Q: What does DD-PBE0 on HSE06 geometries give for a lanthanum dopant on a hafnium site in monoclinic hafnium oxide (space group P21/c, monoclinic) (charge 0, spin 1/2, about C1 symmetry, nucleus: La with 7 O at 2.24 to 2.44 Å, part of the defect, 2.36 Å from the atom with the most spin) (remark: the isotropic part lacks core polarization)?
A: The isotropic hyperfine constant a_iso of ¹³⁹La is 128 MHz and the axial component T of the ¹³⁹La A-tensor (A∥ = a_iso + 2T) is 41.2 MHz.

Task: estimate the r²SCAN+rVV10 result for the reaction Si-Si + H2 → Si-H + H-Si of one molecule with one Si-Si bond in amorphous Si:H at 10 at.% H concentration (cell composition H12Si108) (representative site, bond length 2.33 Å, first shell of attacked Si: 4 Si, first shell of leaving Si: 4 Si at 89°, 111°, 134° to the bond) (remark: barely checked against measurements; a learned potential made the glass; other bonds change too; some cells of the glass have a lower form; probably about 0.2 eV too low, to judge by coupled cluster on molecules).
Answer: reaction barrier measured from the free molecule and the empty glass 1.76 eV

Task: estimate the r²SCAN on r²SCAN+rVV10 geometries result for the reaction Si-O + NH3 → Si-NH2 + H-O of one molecule with one Si-O bond in amorphous phase of SiO2 (3 typical bonds, averaged) (remark: barely checked against measurements; a learned potential made the glass; probably about 0.2 eV too low, to judge by coupled cluster on molecules; at some sites it includes the molecule's move from another atom, where it may react more easily).
Answer: barrier height from the molecule's lowest-energy configuration adjacent to the bond 2.15 eV

Q: What does r²SCAN on r²SCAN+rVV10 geometries give for a surface N atom (bonded to N and 3 Si; 2.5 Å below the adsorbate-free surface's top heavy atom) beside reacted XeF2 (split into Xe (with no bond to the surface) and 2 × F (on Si)) on amorphous Si3N4 with NH2 and NH surface densities of 4.3 and 4.3 nm⁻², respectively (adsorbed at a surface density of 0.86 × 10¹⁴ per cm²) (remark: one small patch, and a learned potential made the glass; the surface is metastable, as it has a lower form; other products may be lower)?
A: The N Bader charge (ground state) is -1.56 e and the Bader charge of N with the core hole (hole charge included) is -1.27 e.

Q: What does optB86b-vdW on r²SCAN geometries give for Pt on N's site in TiN (space group Fm-3m) (rich limits set by the pure elements or spontaneous vacancies, ignoring other compounds) (remark: not checked against measurements)?
A: The Pt impurity formation energy in the Ti-rich limit, referenced to bulk Pt is 4.01 eV and the Pt impurity formation energy in the N-rich limit, referenced to bulk Pt is 6.53 eV.

Task: estimate the r2SCAN result for an O atom (bonded to 1 In, 1 Ga and 1 Zn; 2.82 Å from the defect) at an O vacancy (charge 0; the missing O was bonded to 2 In and 1 Zn; nearest metals Zn at 1.7 Å, In at 1.9 Å, In at 2.4 Å, Zn at 2.9 Å and Zn at 3.1 Å) in melt-quenched amorphous InGaZnO4 (quench rate 270 K/ps) (remark: not checked against measurements; a learned potential made the glass; with the core hole its sign may differ).
Answer: initial-state contribution to the O 1s binding energy shift from the average over O atoms in the defect-free film -0.27 eV and initial-state O 1s core-level binding energy shift relative to the same atom in the defect-free structure 0.03 eV

Task: estimate the r2SCAN result for antipolar orthorhombic HfO2 (space group Pbca) with substitutional tungsten at 12.5% of cation sites and charge-compensating vacancies at 6.25% of cation sites (0 GPa, Hf26W4O64 quasirandom supercell, single configuration) (remark: not checked against measurements).
Answer: total energy difference with respect to the polar Pca2_1 polymorph 13.5 meV per formula unit

Q: What does PBE0-D3(BJ)//ωB97X-D3(BJ) give for the gas-phase ion-pair formation e⁻ + TaCl3(NEtMe) → TaCl2(NEtMe)⁺ + Cl⁻ + e⁻ (remark: not checked against measurements)?
A: The thermodynamic threshold (T = 0 K) is 7.53 eV.

Q: What does RPBE//rev-vdW-DF2 give for CCHCHCHCC(ads) → CCHCHCHC(ads) + C(ads) on Ir(211)?
A: The activation barrier relative to the adsorbed reactant is 0.50 eV.

Task: estimate the HSE06 on r²SCAN geometries result for an O atom (bonded to 1 Ga and 3 Zn; 3.41 Å from the defect) at an O vacancy (charge 0; the missing O was bonded to 1 Ga and 2 Zn; nearest metals Zn at 1.4 Å, Ga at 1.5 Å, Zn at 2.2 Å, Ga at 3.2 Å and Ga at 3.5 Å) in amorphous Ga-Zn oxide (Ga:Zn = 1:2) (remark: such values missed their lab check; a learned potential made the glass).
Answer: C_Q (e²qQ/h) of ¹⁷O 2.70 MHz

Q: What does PBE0-D3(BJ)/SMD//B3LYP-D4 give for Si-N hydrolysis of Si(OSiH3)(NH2)2-NHSiH3 (SiON cluster model) by H2O(l) (neat H₂O, associative path, 3 added explicit H₂O) (remark: this method missed its lab check)?
A: The free energy of the product complex with respect to the isolated reactants at 25 °C is -33.9 kJ mol⁻¹.

Task: estimate the LDA result for polar orthorhombic (Pca21) HfO2 with In on 6.25% of the cation sites and Nb on 6.25% of the cation sites (fully relaxed, one Hf28In2Nb2O64 SQS, uniform shift-across (SA) switching path through Pbcm, O passing through the cation planes) (remark: not checked against measurements).
Answer: energy barrier for polarization reversal 156.0 meV per formula unit, energy of the switched state relative to the initial state, with the dopant sites unchanged 1.2 meV per formula unit and ½ΔP on switching, c-axis component 67.4 μC/cm2